| crystal | symmetry | case | method | remark | result |
|---|---|---|---|---|---|
| HfZrO4 | Pc | Al on Hf's site next to N on O's site, polar orthorhombic phase, Hf and Zr in alternate (001) planes, charge +1, spin 1/2, on the O site with 2 Hf and 1 Zr at a mean 2.11 Å, about C1 symmetry, nucleus: Al with 4 O at 1.81 to 2.00 Å and 1 N at 1.93 Å, part of the defect, 1.93 Å from the atom with the most spin | PBEsol on HSE06 geometries | - | ²⁷Al nuclear quadrupole coupling constant (NQCC) -9.68 MHz; N↑ − N↓ in the atom's Voronoi cell -0.003 electrons |
| reaction Cu(hfac)2* → Cu(CF3C(O)CC(CF3)O)(hfac)* + H* on Al-terminated θ-CuAl2(001) precovered with 2.7 C2H5 per nm² | - | 1.83 nm² cell, hfac: hexafluoroacetylacetonate | r2SCAN+rVV10//rev-vdW-DF2 | the same calculation in rev-vdW-DF2 missed its lab check on clean surfaces' barriers; the surface itself rearranges; it may split as it lands; a lower path, on which other bonds change too, may exist; further bonds break past the saddle | activation energy (E_a) relative to the adsorbed reactant state 2.96 eV |
| β-Si3N4 | P63/m | P on Si's site next to Ti on Si's site, charge 0, spin 1/2, about C1 symmetry, nucleus: Si with 4 N at 1.73 to 1.74 Å, 4.59 Å from the atom with the most spin | PBEsol on HSE06 geometries | the isotropic part lacks core polarization | isotropic HFCC of ²⁹Si -22.0 MHz; anisotropic part b of the silicon-29 hyperfine interaction (where A∥ = a + 2b) -1.19 MHz |
| vanadium aluminum carbide | P6_3/mmc | point defect N_{i}, under 1 bar each of NH3 and H2, if no compound forms | DFT-r2SCAN | not checked against measurements; beyond the dilute limit, so only a formal value | log₁₀ solubility of N (N/host atomic ratio) at 100 °C 2.1; log₁₀ solubility of N (N/host atomic ratio) at 400 °C 1.4; log₁₀ solubility of N (N/host atomic ratio) at 800 °C 1.3 |
| platinum dialuminide | Fm-3m | fluorite-type structure, under a constant hydrostatic pressure of 4 GPa, in tension along [100], other stresses relaxed, stress and strain counted from the hydrostatic state | DFT-r2SCAN | past the first instability in r2SCAN | transverse strain along [010] at 55% tensile strain -13.2 %; transverse strain along [010] at 57.5% tensile strain -13.5 %; transverse strain along [010] at 60% tensile strain -13.8 %; transverse strain along [010] at 62.5% tensile strain -14.1 % |
| Ga2O3 with an amorphous structure | - | O atom (neighbours Ga at 1.85 Å (which has 4 O), Ga at 1.87 Å (4 O), Ga at 1.95 Å (5 O); 3.12 Å from the defect) at an O vacancy (charge 0; the missing O was bonded to 3 Ga; nearest metals Ga at 1.6 Å, Ga at 1.7 Å, Ga at 1.8 Å, Ga at 3.2 Å and Ga at 3.4 Å) | HSE06 ΔSCF on r2SCAN geometries | not checked against measurements; a learned potential made the glass | O 1s chemical shift in binding energy, referenced to the average of all O sites in the defect-free film 0.00 eV |
| α-cristobalite SiO2(101) with 4.9 × 10¹⁴ NH2 cm⁻² | - | etch step (*O)3Si(NH2) + HF(g) → (*O)3SiF + NH3(g) (HF replacing NH2, with a neighbouring group of the surface as the proton's relay), 1.63 nm² cell | transition-state theory on HSE06-D3(BJ)//r2SCAN+rVV10 with a CCSD(T) cluster correction | r2SCAN+rVV10 missed its lab check on barriers; the surface is metastable, as it has a lower form | log₁₀[r(1 Torr, 25 °C)/s⁻¹] for reaction from the gas phase (r per free site) -12.3; log₁₀[r(1 Torr, 250 °C)/s⁻¹] for reaction from the gas phase (r per free site) -6.5; log₁₀[r(1 Torr, 600 °C)/s⁻¹] for reaction from the gas phase (r per free site) -3.5; log10 k (k in s⁻¹, reaction from the adsorbed state, 25 °C) -10.6; log10 k (k in s⁻¹, reaction from the adsorbed state, 250 °C) -1.1; log10 k (k in s⁻¹, reaction from the adsorbed state, 600 °C) 3.9 |
| reaction Ir(C2H4)2(acac)* → Ir(CH3C(O)CHC(CH2)O)(C2H4)2* + H* on Ir(100) | - | acac: acetylacetonate | rev-vdW-DF2 | this method puts whole depositions too far uphill; a bond is so stretched that an adsorbate may be little more than its pieces | surface reaction energy ΔE, each adsorbate in its own cell -0.86 eV |
| In-Ga-Zn oxide (amorphous, 1:1:4 metal atomic ratio) | - | O atom (bonded to 3 Zn; 3.50 Å from the defect) at an O vacancy with one H 2.9 Å away (charge -1; as H on metal; the missing O was bonded to 4 Zn; the metals nearest to the vacant site are Zn at 1.1 Å, Zn at 1.6 Å, Zn at 2.2 Å, Zn at 3.2 Å and Zn at 3.3 Å) | DFT-r2SCAN | not checked against measurements; a learned potential made the glass; metals trap two of the electrons, and in HSE06 such forms are almost never as stable as charge +1; includes a lasting rearrangement of the glass; without the cell's charged background, about 0.2 eV higher per unit of positive charge; with the core hole its sign may differ | initial-state ΔBE(O 1s) vs. the O mean in the defect-free film -0.54 eV; defect-induced initial-state shift in the O 1s binding energy of the same atom -0.03 eV |
| the transition state of the gas-phase addition RuOF4 + SiH2Cl2 → Ru(SiH2ClO)ClF4 | - | singlet path | ωB97X-D3(BJ) | spin-contaminated | absolute frequency of the imaginary mode 201 1/cm; sum of Hirshfeld atomic charges Σq over the fragment from reactant 1 -0.09 e; unsigned net spin population on reactant 1's atoms 0.01 |
| palladium silicide | P-62m | suspended (10-10)-oriented film, 1.68 nm in thickness,, 21 atomic layers, both faces Pd-terminated and cut 0.34 Å above the next Si layer | DFT-r2SCAN | not checked against measurements | formation energy per atom relative to the parent bulk crystal at 0 K 0.162 eV/atom; energy relative to bulk, normalised to the nominal surface area (T = 0 K) 1.54 J m-2 |
| IGZO | P2/m | (W_{In}–O_{i}) defect complex, with its cations ordered, on the In site with 6 O neighbours at a mean 2.19 Å, net spin 1 μB at charge +2 and 0 μB at charge +1, in a metastable form at charge +1 | HISS | one charge is never the lowest (negative U); such values missed their lab check | vertical photoluminescence energy for electron capture at charge +2 0.77 eV; E_abs for electron photoemission to the conduction band from q = +1 (vertical) 3.89 eV; vertical optical emission energy, defect to valence band, charge +1 before capture 0.15 eV; Franck-Condon photoionization energy for hole release from charge +2 3.27 eV |
| 4H-silicon carbide | - | point defect Pt_{Si}, 4H polytype, charge 0, spin 1, on the hexagonal site of Si, about Cs symmetry, nucleus: Si with 4 C at 1.85 to 1.89 Å, 3.13 Å from the atom with the most spin, mean of 2 alike | DFT-HSE06 | the ground state is unsure | N↑ − N↓ in the atom's Voronoi cell 0.026 electrons; PAW-sphere s spin population of the atom 0.002 electrons; PAW-sphere p spin population of the atom 0.002 electrons; d-projected spin magnetization within the atom's PAW sphere 0.007 electrons |
| polar o-phase Hf0.5Zr0.5O2 (Pca2_1) doped with La on 6.25% of cation sites, with 1.56% of the O sites vacant for charge compensation and a further 1.56% vacant uncompensated | - | stress-free, one quasi-random Hf15Zr15La2O62 cell, uniform polarization reversal with the polar and spacer layers swapping roles | r2SCAN+rVV10 | this method missed its lab check; real films switch at far lower fields | intrinsic coercive field from the maximum slope of the switching path, forward 9.5 MV/cm; intrinsic coercive field from the maximum slope of the switching path, backward 7.1 MV/cm |
| amorphous gallium-zinc oxide (1:2 Ga:Zn) | - | O atom (neighbours Zn at 1.90 Å (which has 4 O), Zn at 1.92 Å (4 O), Zn at 1.93 Å (4 O)), defect-free, quenched sample 7, 1 eV broadening, energy scale calibrated to ZnO's measured peak | r2SCAN with a full core hole | such values missed their lab check; a learned potential made the glass | onset energy of the oxygen K-edge NEXAFS spectrum at the 0.25 Mb level 531.45 eV; center of gravity of the O K-edge absorption from 528 to 548 eV 538.41 eV; X-ray absorption peak energy E_p (O K edge, 1st of 4 peaks) 533.0 eV; hν at the 2nd of 4 O K-edge absorption maxima 534.4 eV; O K-edge XANES peak position (peak 3 of 4) 536.7 eV; oxygen K-edge absorption peak energy (4th of 4 peaks) 541.3 eV |
| wurtzite BeO | P63mc | interstitial Ag | r2SCAN with HSE06 band edges | a lower state may be missing; the carriers may be the host's own; a charge may not be stable; a further charge may be stable | highest stable charge state 3 e |